Computed values

At the optB88-vdW level, rhombohedral KIrSe₂ (space group R3̄m) (remark: without LO-TO splitting) shows a highest phonon wavenumber at q = 0 (without LO–TO splitting) of 212 cm⁻¹.